DFT results

[PET-MAD-S 1.6 (machine-learned potential)] orthorhombic Sr3Cu2Sn2 (Immm, orthorhombic): cell volume per atom = 29.6 Å^3/atom